Simulation summary

* Ba13Sn8Si6As22 (I-42m), As_{Si} center, Wyckoff position 4d (0, 0.5, 0.25): r2SCAN+rVV10 with HSE06 band edges ZPL for capture of a valence-band hole (initial charge state 0) 0.90 eV, lattice relaxation energy for hole capture by the 0 charge state 0.17 eV, mean phonon energy ħω for hole capture at q = 0 19 meV, lower-bound estimate of the Huang–Rhys parameter S for hole trapping in charge state 0 9.1, classical activation energy for non-radiative capture of a hole by the defect with charge 0 0.76 eV, PL peak position for radiative hole capture by the 0 charge state 0.72 eV
* Sr3Ga3SbSi2O14 (P321), V_{Ga} center, under the most favorable growth conditions for the defect: r2SCAN with HSE06 band edges defect formation energy at the valence band maximum (q = -3) 13.31 eV